## In9Ga3Se6TeS5 (P31m), (0001)-plane biaxial strain: -3%, cell clamped out of plane
PBE0@PBE results
calculated band gap: 2.47 eV

## TaSnS2 (P6_3/mmc)
HSE06 results
calculated band gap: 0.00 eV
observed: band gap 0 eV (a metal, no gap)

## CuPb3O4 (Fmm2)
PW91 results
calculated band gap: 0.53 eV

## K2AgSbBr6 (Fm-3m), 4 GPa
HSE06@PBE results
calculated band gap: 1.23 eV